Simulation summary

Calculations on substitutional O on the N site in the TiN(111)/m-HfO2(001)/TiN(111) metal–insulator–metal stack (3.5 Å inside the electrode from interface 1, at a site bonded to 6 Ti, 6.3×10¹³ per cm²) with LAK (remark: one site in one model; only its sign was checked against measurements) yield a shift of the electron barrier (positive if the effective work function rises) of -0.01 eV.